First-principles data

| Compound | Symmetry | System | Functional | Result |
|---|---|---|---|---|
| BaScSb | I4/mmm | - | a learned potential, on slabs that it relaxed and DFT didn't | mean surface energy of the equilibrium shape, from slabs that a learned potential relaxed and DFT didn't 0.54 J/m²; share of the equilibrium shape on its main form of face, from slabs that a learned potential relaxed and DFT didn't 52 %; flatness of the equilibrium shape, from slabs that a learned potential relaxed and DFT didn't 2.42; elongation of the equilibrium shape, from slabs that a learned potential relaxed and DFT didn't 1; sphericity of the equilibrium shape, from slabs that a learned potential relaxed and DFT didn't 0.80 |
| ordered Hg0.4Cd0.6 | P-3m1 | face: (0 0 1) | a learned potential, on slabs that it relaxed and DFT didn't | mean surface energy of the equilibrium shape, from slabs that a learned potential relaxed and DFT didn't 0.62 J/m²; share of the equilibrium shape on its main form of face, from slabs that a learned potential relaxed and DFT didn't 34 %; flatness of the equilibrium shape, from slabs that a learned potential relaxed and DFT didn't 1; elongation of the equilibrium shape, from slabs that a learned potential relaxed and DFT didn't 1.33; sphericity of the equilibrium shape, from slabs that a learned potential relaxed and DFT didn't 0.92; share of the equilibrium shape on {001}, from slabs that a learned potential relaxed and DFT didn't 13 % |
| CaSn2P2 | R-3m | - | a learned potential, on slabs that it relaxed and DFT didn't | mean surface energy of the equilibrium shape, from slabs that a learned potential relaxed and DFT didn't 0.45 J/m²; share of the equilibrium shape on its main form of face, from slabs that a learned potential relaxed and DFT didn't 42 %; flatness of the equilibrium shape, from slabs that a learned potential relaxed and DFT didn't 1.64; elongation of the equilibrium shape, from slabs that a learned potential relaxed and DFT didn't 1; sphericity of the equilibrium shape, from slabs that a learned potential relaxed and DFT didn't 0.84 |
| SrMgF4 | Cmc21 | - | a learned potential, on slabs that it relaxed and DFT didn't | mean surface energy of the equilibrium shape, from slabs that a learned potential relaxed and DFT didn't 0.74 J/m²; share of the equilibrium shape on its main form of face, from slabs that a learned potential relaxed and DFT didn't 34 %; flatness of the equilibrium shape, from slabs that a learned potential relaxed and DFT didn't 1.48; elongation of the equilibrium shape, from slabs that a learned potential relaxed and DFT didn't 1.29; sphericity of the equilibrium shape, from slabs that a learned potential relaxed and DFT didn't 0.88 |
| PdAuTe2 | P4/mmm | face: (0 0 1) | a learned potential, on slabs that it relaxed and DFT didn't | mean surface energy of the equilibrium shape, from slabs that a learned potential relaxed and DFT didn't 0.36 J/m²; share of the equilibrium shape on its main form of face, from slabs that a learned potential relaxed and DFT didn't 38 %; flatness of the equilibrium shape, from slabs that a learned potential relaxed and DFT didn't 1; elongation of the equilibrium shape, from slabs that a learned potential relaxed and DFT didn't 1.07; sphericity of the equilibrium shape, from slabs that a learned potential relaxed and DFT didn't 0.95; share of the equilibrium shape on {001}, from slabs that a learned potential relaxed and DFT didn't 0.0 % |
| alpha-YSF | P4/nmm | - | a learned potential, on slabs that it relaxed and DFT didn't | mean surface energy of the equilibrium shape, from slabs that a learned potential relaxed and DFT didn't 0.88 J/m²; share of the equilibrium shape on its main form of face, from slabs that a learned potential relaxed and DFT didn't 48 %; flatness of the equilibrium shape, from slabs that a learned potential relaxed and DFT didn't 1.26; elongation of the equilibrium shape, from slabs that a learned potential relaxed and DFT didn't 1; sphericity of the equilibrium shape, from slabs that a learned potential relaxed and DFT didn't 0.91 |
| ordered Mg0.6Zn0.4F2 | C2/m | - | a learned potential, on slabs that it relaxed and DFT didn't | mean surface energy of the equilibrium shape, from slabs that a learned potential relaxed and DFT didn't 0.67 J/m²; share of the equilibrium shape on its main form of face, from slabs that a learned potential relaxed and DFT didn't 29 %; flatness of the equilibrium shape, from slabs that a learned potential relaxed and DFT didn't 1.29; elongation of the equilibrium shape, from slabs that a learned potential relaxed and DFT didn't 1.11; sphericity of the equilibrium shape, from slabs that a learned potential relaxed and DFT didn't 0.92 |
| Sm2SeF4 | R-3m | - | a learned potential, on slabs that it relaxed and DFT didn't | mean surface energy of the equilibrium shape, from slabs that a learned potential relaxed and DFT didn't 0.81 J/m²; share of the equilibrium shape on its main form of face, from slabs that a learned potential relaxed and DFT didn't 43 %; flatness of the equilibrium shape, from slabs that a learned potential relaxed and DFT didn't 1; elongation of the equilibrium shape, from slabs that a learned potential relaxed and DFT didn't 1.15; sphericity of the equilibrium shape, from slabs that a learned potential relaxed and DFT didn't 0.93 |